First-principles data

At the hybrid DFT (HSE06) level, monoclinic (P21/c) ZrO2 with Al on 12.5% of the cation sites and F on 6.25% of the anion sites (stress-free, one quasi-random Zr28Al4O60F4 cell) shows a tr(ε^S)/3 (static, relative) of 18.6, a minimum principal value of the static relative permittivity tensor at fixed strain of 15.8, an intermediate principal static dielectric constant (strain-clamped) of 19.2 and a maximum principal value of the clamped static dielectric tensor (constant strain) of 20.8.
At the DFT (LDA) level, (Sb, N) co-doped rutile TiO2 with 1 Sb replacing Ti and 1 N replacing O in 8 formula units (lowest arrangement found, stress-free, space group Imm2, the ideal rutile cell's axes a ≤ b, single domain at 0 K and fixed strain) (remark: the same calculation in r2SCAN+rVV10 missed its lab check; functionals disagree on how polar it is; undoped rutile TiO2 comes out much too soft) shows a mean static relative permittivity of 140, a static k-value in the a direction of 128, an ε_b(0) of 128 and a static permittivity ε_c of 165.
According to DFT (LDA), Mg-doped polar orthorhombic ZrO2 (Pca2₁) with Mg on 3.12% of cation sites and charge-compensating vacancies on 1.56% of O sites ((001) film at 0% biaxial strain, one quasi-random Zr31MgO63 cell) (remark: not checked against measurements) has a tr(ε^S)/3 (static, relative) of 24.5, an out-of-plane static dielectric constant at fixed strain of 26.5, a one third of the trace of the optical dielectric tensor of 5.41, a static dielectric tensor component ε_11 at fixed strain, with 1 along the long axis a of 20.9, a static dielectric tensor component ε_22 at constant strain of 26.1 and an ε_33^S (static, polar axis c) of 26.5.
According to DFT (r2SCAN), polar orthorhombic (Pca21) Hf0.5Zr0.5O2 with Mg on 3.12% of the cation sites and compensating vacancies on 1.56% of the O sites ((111) film at -3% biaxial strain, one quasi-random Zr16Hf15MgO63 cell) (remark: not checked against measurements) has a tr(ε^S)/3 (static, relative) of 22.8, an out-of-plane static dielectric constant at fixed strain of 24.9, a one third of the trace of the optical dielectric tensor of 4.81, a static dielectric tensor component ε_11 at fixed strain, with 1 along the long axis a of 19.0, a static dielectric tensor component ε_22 at constant strain of 23.2 and an ε_33^S (static, polar axis c) of 26.2.